First-principles data

Calculations on a surface Ga atom (bonded to 4 O, and to O of the adsorbate; 1.1 Å below the adsorbate-free surface's top heavy atom) beside the adsorbed product of the step O-WF5* + H2O → O-WF4(OH)* + HF (earlier: WF6 binds at O-H and loses F as HF) on am-InGaZnO4 with a surface OH concentration of 6.9 per nm² (coverage 0.86 per nm²) with r2SCAN ΔSCF on r2SCAN+rVV10 geometries (remark: its lab check passed, but had no case like this; one small patch, and a learned potential made the glass; the surface is metastable, as it has a lower form; its calibration, in a metal, may not carry over; the product may have lower forms) yield a Ga 2p3/2 binding energy (referenced to the vacuum level of the adsorbate-free surface, calibrated to one measured line) of 1122.34 eV.
Calculations on a Ga atom (bonded to Si of the surface) of reacted GaCl3 (split into Ga (on Si) and 3 × Cl (on Si)) on clean Si(100)-p(2×2) with buckled dimers (coverage 0.85 per nm²) with r2SCAN ΔSCF on r2SCAN+rVV10 geometries (remark: its lab check passed, but had no case like this; its calibration, in a metal, may not carry over; other products may be lower) yield a Ga 2p3/2 binding energy (referenced to the vacuum level of the adsorbate-free surface, calibrated to one measured line) of 1122.85 eV.
With HSE06 ΔSCF on r2SCAN+rVV10 geometries, we obtain for a surface Ga atom (bonded to 4 N; 1.9 Å below the surface's top heavy atom; one of 12 alike) of GaN(0001) with 0.75 ML NH2 and 0.25 ML NH3 together capping every top Ga atom (remark: its lab check passed, but had no case like this; the slab has an unscreened polarization field; its calibration, in a metal, may not carry over) an EB(Ga 2p3/2) (E_vac = 0, calibrated to one experimental line) of 1120.90 eV.
Calculations on a Ga atom (in GaHO; bonded to O, and to 4 O of the surface) of the adsorbed product of the step (O)2GaEt* + H2O → (O)2Ga(OH)* + C2H6 (earlier: GaEt3 binds at O-H and loses Et as C2H6, then the grafted group loses Et as C2H6 to another O-H) on hydroxyl-terminated beta-Ga2O3 (010) surface carrying 5.8 OH/nm² at terminal sites and 5.8 OH/nm² at bridging sites (coverage 0.73 per nm²) with HSE06 ΔSCF on r2SCAN+rVV10 geometries (remark: its lab check passed, but had no case like this; its calibration, in a metal, may not carry over; the product may have lower forms) yield a Ga 2p3/2 binding energy (referenced to the vacuum level of the adsorbate-free surface, calibrated to one measured line) of 1122.61 eV.
Calculations on a Ga atom (bonded to 3 C, and to O of the surface) of intact adsorbed GaEt3 on am-Al2O3 with a surface OH concentration of 7.2 per nm² (coverage 0.90 per nm²) with HSE06 ΔSCF on r2SCAN+rVV10 geometries (remark: its lab check passed, but had no case like this; one small patch, and a learned potential made the glass; the surface is metastable, as it has a lower form; its calibration, in a metal, may not carry over) yield a Ga 2p3/2 binding energy (referenced to the vacuum level of the adsorbate-free surface, calibrated to one measured line) of 1120.99 eV.
Calculations on a Ga atom (bonded to O of the surface) of reacted GaMe (split into GaHO (with OH from the slab, with no bond to the surface) and CH3 (on Si)) on hydroxylated α-cristobalite SiO2(101) (single silanols, 4.9 OH/nm²) (coverage 0.61 per nm²) with PBEsol ΔSCF on r2SCAN+rVV10 geometries (remark: its lab check passed, but had no case like this; its calibration, in a metal, may not carry over; other products may be lower) yield a Ga 2p3/2 binding energy (referenced to the vacuum level of the adsorbate-free surface, calibrated to one measured line) of 1123.86 eV.